{"formula": "pristine α-Al2O3(0001)", "case": "C atom (bonded to 3 H and N; one of 4 alike) of intact adsorbed SiH2(NMe2)2, adsorption density 0.73 nm⁻²", "xc": "PBEsol ΔSCF on r2SCAN+rVV10 geometries", "remark": "its lab check passed, but had no case like this; partly dissociated, with a bond stretched by over 18%; a bond of the surface opens", "core-level C 1s binding energy (from the vacuum level of the adsorbate-free surface, calibrated to one measured line) [eV]": 290.71}
{"formula": "tetragonal ZrSiO4", "sg": "I41/amd, #141", "case": "O monovacancy (V_O), spin-polarized, total moment 0 μB at charge state +2 and 1 μB at charge state +1", "xc": "DFT-HSE06", "remark": "one charge is never the lowest (negative U); one vibration describes it poorly; such barriers missed their lab check, and real ones can be far lower", "classical capture barrier from the configuration-coordinate curves (hole capture at charge +1) [eV]": 0.33, "Marcus capture barrier (hole capture at charge +1) [eV]": 0.27}
{"formula": "(2×1) phase of Cl-covered Ge(001)", "case": "reaction SiH3(g) + Cl* → SiH3Cl(g) (abstraction by a radical) at a surface Sn atom next to Ge, 2.56 nm² surface cell", "xc": "HSE06-D3(BJ)//r2SCAN+rVV10 with a CCSD(T) cluster correction", "remark": "r2SCAN+rVV10 missed its lab check on barriers; no saddle was found", "overall barrier (largest rise from any state to a later one, desorption included) [eV]": 0.32}
{"formula": "cubic RuSi", "sg": "Pm-3m, #221", "case": "Pd solute, rich limits from the elemental reference phases or the onset of spontaneous vacancy formation, neglecting secondary compound phases", "xc": "RPBE on r2SCAN geometries", "remark": "the same calculation in r2SCAN missed its lab check; may not be converged with the cell's size; this route is in doubt", "equilibrium activation energy of diffusion by Ru vacancies, from its most stable site (Ru-rich) [eV]": 4.33, "equilibrium activation energy of diffusion by Si vacancies, from its most stable site (Ru-rich) [eV]": 3.39, "equilibrium activation energy of diffusion by Ru vacancies, from its most stable site (Si-rich) [eV]": 3.86, "equilibrium activation energy of diffusion by Si vacancies, from its most stable site (Si-rich) [eV]": 4.80}
{"formula": "InP (F-43m) with a substitutional mercury concentration of 1.2×10²¹ cm⁻³ (6.25% of the indium sublattice)", "case": "neutral dopants in a periodic supercell, lattice constants fixed at the undoped r2SCAN+rVV10 values, without SOC", "xc": "DFT-r2SCAN", "remark": "not checked against measurements", "shift of the valence band edge on doping (aligned at the host's cores) [eV]": 0.182, "spectral weight kept by the valence band edge [%]": 93, "share of the valence band edge on Hg [%]": 5.6, "shift of the conduction band edge on doping (aligned at the host's cores) [eV]": 0.056, "spectral weight kept by the conduction band edge [%]": 100, "share of the conduction band edge on Hg [%]": 2.2}
{"formula": "Ti(OH)3-OTi(OH)3 cluster model of TiO2 at the third transition state of titanium–oxygen bond scission by HF2⁻ in water", "case": "6 further explicit waters, etchant at 1 mol/L, a path on which the metal first binds the new group; at this point: Ti-O breaks", "xc": "ωB97M-V/SMD//B3LYP-D4", "Ti-O Wiberg bond order (bond to the leaving group)": 0.05, "intrinsic atomic orbital charge on the central Ti [e]": 1.44, "intrinsic atomic orbital charge on the leaving O [e]": -0.68}
{"formula": "amorphous 1:4:1 indium-gallium-zinc oxide", "case": "Ga atom (bonded to 5 O at 1.86 to 2.00 Å), pristine, quenched model 8", "xc": "r2SCAN with semicore states", "remark": "such values missed their lab check; a learned potential made the glass", "quadrupole coupling C_Q of ⁷¹Ga [MHz]": -8.0}
{"formula": "tetragonal ordered Ga0.5Al0.5Sb", "sg": "P-4m2, #115", "case": "C-for-Al substitution (C_Al), ordered phase of the alloy", "xc": "r2SCAN+rVV10 with HSE06 band edges", "remark": "spin-orbit coupling matters here, and is left out; a charge may not be stable; this method missed its lab check", "transition level above valence band (0/-1) [eV]": 1.00, "transition level below conduction band (0/-1) [eV]": 0.10}